- Sc4Al3Ge [Pmm2]: r2SCAN absorption cross section per particle volume (C_abs/V) for a small sphere immersed in water, 400 to 700 nm 20 μm²/μm³, absorption cross section per particle volume (C_abs/V) for a small sphere immersed in water, 700 to 1350 nm 7.7 μm²/μm³
- TiMo2Si6 [C222]: r2SCAN absorption cross section per particle volume (C_abs/V) for a small sphere immersed in water, 400 to 700 nm 7.3 μm²/μm³, absorption cross section per particle volume (C_abs/V) for a small sphere immersed in water, 700 to 1350 nm 2.4 μm²/μm³
- Ga2Au3Ba3 [Cmcm]: r2SCAN absorption cross section per particle volume (C_abs/V) for a small sphere immersed in water, 400 to 700 nm 25 μm²/μm³, absorption cross section per particle volume (C_abs/V) for a small sphere immersed in water, 700 to 1350 nm 7.1 μm²/μm³
- Ir2NbTaSr [I-4m2]: r2SCAN absorption cross section per particle volume (C_abs/V) for a small sphere immersed in water, 400 to 700 nm 13 μm²/μm³, absorption cross section per particle volume (C_abs/V) for a small sphere immersed in water, 700 to 1350 nm 7.8 μm²/μm³
- AgPrAs2 [Pnma]: r2SCAN absorption cross section per particle volume (C_abs/V) for a small sphere immersed in water, 400 to 700 nm 11 μm²/μm³, absorption cross section per particle volume (C_abs/V) for a small sphere immersed in water, 700 to 1350 nm 3.5 μm²/μm³
- Au4Pd3Y2 [C2/m]: r2SCAN absorption cross section per particle volume (C_abs/V) for a small sphere immersed in water, 400 to 700 nm 17 μm²/μm³, absorption cross section per particle volume (C_abs/V) for a small sphere immersed in water, 700 to 1350 nm 7.0 μm²/μm³
- BaHfSb2 [R-3m]: r²SCAN+rVV10 absorption cross section per particle volume (C_abs/V) for a small sphere immersed in water, 400 to 700 nm 15 μm²/μm³, absorption cross section per particle volume (C_abs/V) for a small sphere immersed in water, 700 to 1350 nm 5.7 μm²/μm³
- Hf4Zr3N8 [C2/m]: r2SCAN absorption cross section per particle volume (C_abs/V) for a small sphere immersed in water, 400 to 700 nm 31 μm²/μm³, absorption cross section per particle volume (C_abs/V) for a small sphere immersed in water, 700 to 1350 nm 11 μm²/μm³
- AgPt2Ca2 [Immm]: r2SCAN absorption cross section per particle volume (C_abs/V) for a small sphere immersed in water, 400 to 700 nm 18 μm²/μm³, absorption cross section per particle volume (C_abs/V) for a small sphere immersed in water, 700 to 1350 nm 9.4 μm²/μm³
- GaTi3H [Pm-3m]: r2SCAN absorption cross section per particle volume (C_abs/V) for a small sphere immersed in water, 400 to 700 nm 17 μm²/μm³, absorption cross section per particle volume (C_abs/V) for a small sphere immersed in water, 700 to 1350 nm 4.8 μm²/μm³
- GaZnCuMn [F-43m]: r2SCAN absorption cross section per particle volume (C_abs/V) for a small sphere immersed in water, 400 to 700 nm 19 μm²/μm³, absorption cross section per particle volume (C_abs/V) for a small sphere immersed in water, 700 to 1350 nm 7.7 μm²/μm³
- Y5Ni2As [I4/mcm]: r2SCAN absorption cross section per particle volume (C_abs/V) for a small sphere immersed in water, 400 to 700 nm 20 μm²/μm³, absorption cross section per particle volume (C_abs/V) for a small sphere immersed in water, 700 to 1350 nm 6.0 μm²/μm³
- rock-salt PaP: r2SCAN absorption cross section per particle volume (C_abs/V) for a small sphere immersed in water, 400 to 700 nm 11 μm²/μm³, absorption cross section per particle volume (C_abs/V) for a small sphere immersed in water, 700 to 1350 nm 11 μm²/μm³
- Cd4K3F12 [Im-3]: r2SCAN absorption cross section per particle volume (C_abs/V) for a small sphere immersed in water, 400 to 700 nm 1.4 μm²/μm³, absorption cross section per particle volume (C_abs/V) for a small sphere immersed in water, 700 to 1350 nm 5.6 μm²/μm³
- TiNi2Ga2 [Pmmn]: r2SCAN absorption cross section per particle volume (C_abs/V) for a small sphere immersed in water, 400 to 700 nm 11 μm²/μm³, absorption cross section per particle volume (C_abs/V) for a small sphere immersed in water, 700 to 1350 nm 5.2 μm²/μm³
- Sn4PdNi3Sr2 [P-4m2]: r2SCAN absorption cross section per particle volume (C_abs/V) for a small sphere immersed in water, 400 to 700 nm 29 μm²/μm³, absorption cross section per particle volume (C_abs/V) for a small sphere immersed in water, 700 to 1350 nm 5.9 μm²/μm³
- Rh2NiTa2 [Cmc21]: r2SCAN absorption cross section per particle volume (C_abs/V) for a small sphere immersed in water, 400 to 700 nm 8.0 μm²/μm³, absorption cross section per particle volume (C_abs/V) for a small sphere immersed in water, 700 to 1350 nm 5.4 μm²/μm³
- La3TlC [Pm-3m]: r2SCAN absorption cross section per particle volume (C_abs/V) for a small sphere immersed in water, 400 to 700 nm 19 μm²/μm³, absorption cross section per particle volume (C_abs/V) for a small sphere immersed in water, 700 to 1350 nm 5.5 μm²/μm³
- Rh2MgGe [Fm-3m]: r2SCAN absorption cross section per particle volume (C_abs/V) for a small sphere immersed in water, 400 to 700 nm 15 μm²/μm³, absorption cross section per particle volume (C_abs/V) for a small sphere immersed in water, 700 to 1350 nm 6.6 μm²/μm³
- TlAuS2 [P4/mbm]: r²SCAN+rVV10 absorption cross section per particle volume (C_abs/V) for a small sphere immersed in water, 400 to 700 nm 7.8 μm²/μm³, absorption cross section per particle volume (C_abs/V) for a small sphere immersed in water, 700 to 1350 nm 1.2 μm²/μm³
- Pt2Pd3Mg4 [P-3m1]: r2SCAN absorption cross section per particle volume (C_abs/V) for a small sphere immersed in water, 400 to 700 nm 24 μm²/μm³, absorption cross section per particle volume (C_abs/V) for a small sphere immersed in water, 700 to 1350 nm 4.4 μm²/μm³
- Nb7Mo5 [Cmmm]: r2SCAN absorption cross section per particle volume (C_abs/V) for a small sphere immersed in water, 400 to 700 nm 11 μm²/μm³, absorption cross section per particle volume (C_abs/V) for a small sphere immersed in water, 700 to 1350 nm 3.9 μm²/μm³
- SnGaTi4N2 [P-6m2]: r2SCAN absorption cross section per particle volume (C_abs/V) for a small sphere immersed in water, 400 to 700 nm 15 μm²/μm³, absorption cross section per particle volume (C_abs/V) for a small sphere immersed in water, 700 to 1350 nm 5.8 μm²/μm³
- CuPdLaSi2 [I-4m2]: r2SCAN absorption cross section per particle volume (C_abs/V) for a small sphere immersed in water, 400 to 700 nm 19 μm²/μm³, absorption cross section per particle volume (C_abs/V) for a small sphere immersed in water, 700 to 1350 nm 8.2 μm²/μm³
- Zn2Cu3Pd4 [P-3m1]: r2SCAN absorption cross section per particle volume (C_abs/V) for a small sphere immersed in water, 400 to 700 nm 22 μm²/μm³, absorption cross section per particle volume (C_abs/V) for a small sphere immersed in water, 700 to 1350 nm 4.8 μm²/μm³
- Sc4HfRu5 [P4/mmm]: r2SCAN absorption cross section per particle volume (C_abs/V) for a small sphere immersed in water, 400 to 700 nm 13 μm²/μm³, absorption cross section per particle volume (C_abs/V) for a small sphere immersed in water, 700 to 1350 nm 10 μm²/μm³
- Rh4Sn3Sb [Pm]: r2SCAN absorption cross section per particle volume (C_abs/V) for a small sphere immersed in water, 400 to 700 nm 16 μm²/μm³, absorption cross section per particle volume (C_abs/V) for a small sphere immersed in water, 700 to 1350 nm 4.3 μm²/μm³
- Y2Au3Al4Si [P-4m2]: r2SCAN absorption cross section per particle volume (C_abs/V) for a small sphere immersed in water, 400 to 700 nm 15 μm²/μm³, absorption cross section per particle volume (C_abs/V) for a small sphere immersed in water, 700 to 1350 nm 6.4 μm²/μm³
- Mg8Y3 [R-3m]: r2SCAN absorption cross section per particle volume (C_abs/V) for a small sphere immersed in water, 400 to 700 nm 18 μm²/μm³, absorption cross section per particle volume (C_abs/V) for a small sphere immersed in water, 700 to 1350 nm 5.4 μm²/μm³
- CuIr2Mg3 [Cmmm]: r2SCAN absorption cross section per particle volume (C_abs/V) for a small sphere immersed in water, 400 to 700 nm 19 μm²/μm³, absorption cross section per particle volume (C_abs/V) for a small sphere immersed in water, 700 to 1350 nm 3.8 μm²/μm³
- Fe6Ga [R-3m]: r2SCAN absorption cross section per particle volume (C_abs/V) for a small sphere immersed in water, 400 to 700 nm 16 μm²/μm³, absorption cross section per particle volume (C_abs/V) for a small sphere immersed in water, 700 to 1350 nm 5.5 μm²/μm³
- Cu2CaBa2 [P4/mbm]: r2SCAN absorption cross section per particle volume (C_abs/V) for a small sphere immersed in water, 400 to 700 nm 35 μm²/μm³, absorption cross section per particle volume (C_abs/V) for a small sphere immersed in water, 700 to 1350 nm 6.6 μm²/μm³